Pd2AgGa (space group P4/mmm), (110) surface, 6.2 Å film by HSE12s => work function φ 4.46 eV
intermetallic Y2ScAu2(101) surface (space group P4/mbm, no. 127), film thickness 11.8 Å by DFT-r2SCAN => work function φ 3.22 eV
strontium zinc aluminum silicide (SrZn2AlSi) (space group I4mm, no. 107), (100) slab, film thickness 10.6 Å by DFT-r2SCAN => work function φ 3.53 eV
intermetallic CaPd2Sn, (001) surface slab, with a thickness of about 11 Å, orientation given in the ordered crystal's own axes by DFT-HSE06 => work function φ 2.93 eV
palladium telluride (Pd4Te) (space group P-421c, no. 114), (110) slab, film thickness 11.4 Å by DFT-PBEsol => work function φ 4.60 eV
thorium germanide (Th2Ge), (101) surface slab, roughly 12 Å in thickness, outermost Ge sites occupied by Sn by DFT-HSE06 => work function φ 3.32 eV
CaLa, (110) film, about 10 Å thick ({100} on the underlying cubic axes), with Ba for the outermost Ca by BEEF-vdW => work function φ 2.73 eV
intermetallic HfTiMoNi, (110) surface slab, thickness: approx. 9 Å by DFT-PBEsol => work function φ 4.41 eV
hafnium titanium nitride (HfTiN2) (space group I41/amd, no. 141), (001) slab, film thickness 8.7 Å by r2SCAN+rVV10 => work function φ 2.23 eV
intermetallic YScPt(10-10) surface (space group P-62m, no. 189), film thickness 12.2 Å by DFT-r2SCAN => work function φ 2.87 eV
LaScNiS3 (space group P21/m), (010) surface, 9.3 Å film by r2SCAN+rVV10 => work function φ 4.16 eV
intermetallic NbPt, (100) surface slab, thickness: approx. 9 Å by DFT-HSE06 => work function φ 4.71 eV